First-principles data

With DFT-r2SCAN, we obtain for MgZnSe2 (Cm) a density of 4.198 g/cm³, a mean distance to the nearest neighbour of 2.485 Å, a lattice constant a of 7.120 Å, a lattice constant b of 12.32 Å, a lattice constant c of 6.697 Å and a β of the conventional cell of 90.01 °.

Calculations on monoclinic ordered Sc0.25Al0.25In0.5N (No. 10) (ε_biax = +2% in the (001) plane, all other strains zero) with DFT-PBE yield a mean distance to the nearest neighbour of 2.224 Å, a shortest distance from In to its first shell of neighbours of 2.315 Å and a longest distance from In to its first shell of neighbours of 2.433 Å.